## gaseous MoMeCl2, name: dichloro(methyl)molybdenum
ωB97M-V//ωB97X-D3(BJ) results
Mo 4d contribution to the orbital from which the electron is removed in vertical ionisation: 70 %
Cl 3p contribution to the orbital from which the electron is removed in vertical ionisation: 27 %
root-mean-square orbital radius r_rms of the electron removed by vertical ionization: 1.6 Å

## Pt3La7 [P6_3mc], relaxed using the r2SCAN functional
HSE06 + Boltzmann transport with a constant relaxation time results
remark: the same calculation in r2SCAN missed its lab check on Hall coefficients for a constant mean free path; the mean Hall coefficient's sign depends on the scattering that is assumed
weak-field ordinary Hall coefficient at 295 K with the magnetic field along the a axis: 10.8 ×10⁻¹⁰ m³/C
ordinary Hall resistivity per unit field ρH/B at 295 K for weak B along c (negative for electron-like conduction): -15.5 ×10⁻¹⁰ m³/C
direction-averaged ordinary low-field Hall coefficient RH at 295 K (negative for electrons): 2.02 ×10⁻¹⁰ m³/C